Simulation summary

- Mg5La3 in Cmmm: DFT-r2SCAN absorptive part of the interband relative permittivity at 3 eV 10, absorptive part of the interband relative permittivity at 5 eV 6.2
- Nb5IrPt4 in P4/mmm: DFT-r2SCAN absorptive part of the interband relative permittivity at 3 eV 18, absorptive part of the interband relative permittivity at 5 eV 14
- ZrRu5Ga4 in P4/mmm: DFT-r2SCAN absorptive part of the interband relative permittivity at 3 eV 16, absorptive part of the interband relative permittivity at 5 eV 8.9
- GaInCu in P4_2/mmc: DFT-r2SCAN absorptive part of the interband relative permittivity at 3 eV 8.0, absorptive part of the interband relative permittivity at 5 eV 4.9